First-principles data

Formula, Space group, System, lab value, Functional, Remark, Result
rutile-type vanadium(II) fluoride, -, -, density = 3.96 g/cm³ (293 K), r²SCAN+rVV10, -, density 4.02 g cm⁻³; decomposition energy (negative if stable) -114 meV/atom; energy of cohesion 5.28 eV per atom
Cd2Zn2TeSe3, #5, -, -, r²SCANh, -, calculated minimum direct band gap 1.82 eV; calculated E_gap with SO coupling 1.67 eV; density 5.55 g cm⁻³; decomposition energy (negative if stable) 28 meV/atom
La3Al5O12, #230, -, -, "a photodiode's simulation (drift-diffusion, with HSE06's gap and AMSET on r²SCAN's bands)", -, photodetector bandwidth 2.04 GHz; efficiency-bandwidth product 2.04 GHz; saturation photocurrent density 290.6 A/cm²; QE (λ = 193 nm) 100 %
K2Zn3SiAs4, #72, temperature: 300, -, r²SCAN, -, "κ_L along the highest-κ direction at room temperature (r2SCAN, BTE) 2.00 W/(m K); lattice contribution to the thermal conductivity at room temperature (directional average, single isotope per element, r2SCAN + BTE) 1.57 W/(m K); r2SCAN BTE 4ph share of heat-carrying phonon scattering at room temperature 11.8 %; mean free path above which phonons carry half of the heat at room temperature (Boltzmann transport, r²SCAN) 13.4 nm; a-axis lattice thermal conductivity at room temperature (r2SCAN, phonon BTE) 2.00 W/(m K); r2SCAN lattice thermal conductivity κ_L in the b direction at room temperature from the phonon Boltzmann equation 1.99 W/(m K)"
NbRhGe, #62, -, -, r²SCAN, -, ΔH_f -0.67 eV per atom
Ba3Pd4As4, #12, -, -, r²SCAN, -, total magnetic moment per atom 0.00 μB per atom
Ag2CdSiS4, Pmn21, -, -, HSE06, -, "lattice thermal conductivity (LTC) along the highest-LTC direction, HSE06-BTE, 300 K 1.18 W/(m K)"
Ba8Ti3Nb4O24, #156, -, -, "Meep, on r²SCAN with the gap of HSE06", -, metalens zone efficiency at 532 nm 39.9 %
NiTeO4, #14, "temperature: 300, mass of: Te, mass: 184.0", -, "Boltzmann equation in r²SCAN+U, with Te's mass set to 184", without scattering by spins, "b-axis lattice thermal conductivity κ_l at room temperature from Boltzmann transport theory in r2SCAN+U, with one element assigned a different mass 17.68 W/(m K); r²SCAN+U Boltzmann transport lattice thermal conductivity κ_lat along c at room temperature with one element assigned a different mass 25.97 W/(m K)"
Al2CTe, #122, -, -, HSE06+D3, -, total magnetic moment per atom 0.00 μB per atom
Zr4CN3, #166, -, -, r²SCAN, -, electrical resistivity due to phonon scattering at room temperature along the least resistive direction 15.68 μΩ-cm
Lu2MoO6, #15, -, -, r²SCANh, -, ΔH_f -3.16 eV per atom
Cs3AlO3, #14, "gap: HSE06, wavelength: 589, thickness: 500", -, "r²SCAN with independent particles and HSE06's gap, at 589 nm", -, refractive index at 589 nm (for photon energies below the direct gap) 1.789; refractive-index anisotropy Δn at 589 nm (when below the direct energy gap) 0.037
2H-silver ferrite, #194, -, -, r²SCAN+U, -, total magnetic moment per atom 0.00 μB per atom
wurtzite-stannite Cu2MgSiSe4, -, -, -, r²SCAN's bands fitted to HSE06's (with spin-orbit coupling), -, "HSE06 band gap of the underlying bands, including spin–orbit coupling 2.08 eV"
Ca2MnTiO6, #14, -, -, "r²SCAN+U, Reuss's bound at 300 K", -, Reuss-averaged bulk modulus at room temperature from r2SCAN with a Hubbard U correction 185.4 GPa